DFT results

With PBEsol ΔSCF on r²SCAN+rVV10 geometries, we obtain for a surface Mo atom (bonded to 10 Mo, and to O of the adsorbate; 0.2 Å above the adsorbate-free surface's top heavy atom) beside intact adsorbed Hf(MeCp)2Me(OMe) on bare Mo(110) (coverage 0.65 per nm²) (remark: its lab check passed, but had no case like this; partly dissociated, with a bond stretched by over 18%; at best metastable, as a reacted form is lower) a BE(Mo 3d5/2) relative to the Fermi edge with single-line experimental calibration of 227.99 eV and a Mo 3d5/2 core-level shift with respect to the substrate line of 0.10 eV.
Calculations on Ru(Me-amd)2(CO)2 adsorbed on Ru(10-15) precovered with 1.8 Me-amd per nm² (1.69 nm² cell, Me-amd: N,N'-dimethylacetamidinate) with RPBE//rev-vdW-DF2 (remark: the same calculation in rev-vdW-DF2 missed its lab check on clean surfaces) yield an adsorbate binding energy (negative = attractive) of 0.99 eV.